Computed values

When O interstitial near the m-HfO<sub>2</sub>(001)/a-SiO<sub>2</sub> interface (amorphous SiO<sub>2</sub> layer, 5.4 Å away from interface 2, bonded to 2 silicon atom(s) when the charge is 0 and 2 when it is -2) is calculated with DFT (r2SCAN) (remark: one site in one model; a metastable level in HSE06; the defect moves or rebonds away from this site; not converged with the cell's size; the same calculation in HSE06 missed its lab check), the -1/-2 transition energy with respect to the valence-band top of monoclinic HfO<sub>2</sub> is 1.08 eV.